Task: estimate the LDA result for Ir3B2 [I4/mmm].
Answer: density 18.08 g/cm^3 and D(E_F) 0.75 per eV per atom

Task: estimate the RPBE result for a (10-10)-oriented surface of NiPtSb2 [P-3m1].
Answer: DFT (RPBE) adsorption energy for C* 4.01 eV, E_ads of CH3 (RPBE) 1.11 eV and energy of adsorption of C minus that of CH3 using the Hammer–Hansen–Nørskov revised PBE (RPBE) functional 2.90 eV

Q: What does r2SCAN+rVV10 give for the (110) surface of CsFe(CN)3 [Fm-3m] (no spin)?
A: The surface energy per unit area is 1.07 J m-2.

Q: What does r2SCAN+rVV10 give for BeAlB [F-43m]?
A: The magnetic moment is 0.00 μ_B/atom.

Task: estimate the r²SCAN result for interstitial H in Ir6Sn3B2Sb2 [P-62m].
Answer: interstitial hydrogen binding energy -0.09 eV, effective volume of one added hydrogen atom 10.2 Å³ and change in total cell magnetisation on addition of one hydrogen atom 0.00 Bohr magnetons

Q: What does r2SCAN+rVV10 give for CsCuThTe3 [Cmcm]?
A: The lowest antisite pair formation energy is 2.27 eV.

Task: estimate the LDA against the same mixture result for Dy6Ni16Si7 [Fm-3m] (compare: mixture).
Answer: energy above the competing phase assemblage in the local-density approximation 16 meV/atom

Task: estimate the r²SCAN result for AcSi2P2N7 [Pmn21].
Answer: calculated bandgap 4.30 eV

Task: estimate the r²SCAN result for Ti3OsGa5H [P-6] (non-spin-polarized).
Answer: density 7.87 g/cm^3, cohesion energy 4.21 eV/atom and D(E_F) 0.635 per eV per atom

Q: What does PET-MAD (on structures that it relaxed, not DFT) give for the (101) surface of ScRuSi [Pnma]?
A: The dissociative adsorption barrier of gas-phase N2 (MLIP, on MLIP-relaxed structures) is 0.15 eV and the dissociation barrier of adsorbed N2 (MLIP, on MLIP-relaxed structures) is 1.47 eV.

Q: What does r²SCAN give for a (11-21)-oriented surface of Ca3Mg3AlSi2 [P-62m] (remark: on the CaSi side of (11−21), with the saddle 0.13 eV below the gas)?
A: The dissociative adsorption barrier of gas-phase H2 (r2SCAN) is 0.00 eV.

Task: estimate the r²SCAN result for CuIrO2 [P63/mmc].
Answer: atomic volume 12.2 Å³/atom